Computed values

[HSE06] K₂AgCu₂Cl₆ (C2/m): sizes of the largest moments within atomic spheres (Cu) = 0.29 μB
[r2SCAN+rVV10] Sm(NH₂SO₃)₃·H₂O (P-1) (remark: 4f levels left out): gap slope with pressure = 11.8 meV/GPa, computed gap slope with log volume = -0.36 eV, computed least direct gap slope with log volume = -0.49 eV, hydrostatic bulk modulus = 30.8 GPa